{"formula": "In4Pt3Pd", "sg": "Im-3m", "xc": "HSE06", "density of states within about 0.4 eV of the Fermi level [states/eV per atom]": 0.286, "highest zone-centre vibration of the computed cell [cm⁻¹]": 165.2, "energy of mixing from PdIn and PtIn in the Pm-3m structure [meV/atom]": -6.976}
{"formula": "Al3Au2RhZrHf2", "sg": "Amm2", "xc": "vdW-DF3-opt1", "remark": "doubtful: it includes the strain energy of another functional's geometry", "energy of formation [eV/atom]": -0.74}
{"formula": "Ga2TaTi3C2", "sg": "P3m1", "case": "(11-20) face, film thickness 6.1 Å", "xc": "HSE06", "computed band gap [eV]": 0.00}
{"formula": "SnTi2ZrSe8", "case": "neutral v_Se (next to 1 Sn and 2 Ti) in a sheet, 24-atom host supercell", "xc": "HSE06", "computed widest gap near the Fermi level [eV]": 0.924, "computed gap between filled and empty levels [eV]": 0.924}
{"formula": "AlZn2PdPt2Ti3", "sg": "Amm2", "xc": "MACE-MPA-0 (machine-learned potential)", "lowest optical phonon at the zone centre (negative if imaginary) [cm⁻¹]": 65.57}
{"formula": "zinc blende ZnS", "sg": "F-43m", "case": "Pd_Zn, sublattice concentration 1/16", "xc": "vdW-DF-C09", "remark": "doubtful: it includes the strain energy of another functional's geometry", "substitution energy [eV]": 2.75}
{"formula": "RuMgAs", "sg": "P4/nmm", "xc": "r2SCAN", "lattice constant a [Å]": 4.148, "lattice constant c [Å]": 5.924}
{"formula": "Ni7Pt2Ca3", "sg": "R-3m", "case": "neutral Ni_Pt, 36-atom host supercell", "xc": "HSE06", "density of states within about 0.4 eV of the Fermi level [states/eV per atom]": 0.243, "spin polarisation near the Fermi level [%]": -8.61, "largest spin moment on one atom [μB]": 1.004}
{"formula": "MgCu2SiSe3Te", "sg": "Cm", "case": "(010) surface, 16.3 Å film", "xc": "optPBE-vdW", "remark": "doubtful: it includes the strain energy of another functional's geometry", "surface energy [J/m2]": 0.56}
{"formula": "A15 AlNb3", "case": "Ni_Al, sublattice concentration 1/8", "xc": "HSE06", "density of states within about 0.4 eV of the Fermi level [states/eV per atom]": 0.953}
{"formula": "2H-InAs", "case": "Au_In, sublattice concentration 1/18", "xc": "PBEsol", "remark": "doubtful", "substitution energy [eV]": 1.52}
{"formula": "Zn2Co3Ge2", "sg": "R-3m", "xc": "MACE-MPA-0 (machine-learned potential)", "shear modulus (Hill average) [GPa]": 64.59, "Young's modulus (Hill average) [GPa]": 170.9, "elastic constant C11 [GPa]": 265.6, "elastic constant C12 [GPa]": 141.0, "elastic constant C13 [GPa]": 102.5, "elastic constant C33 [GPa]": 233.7}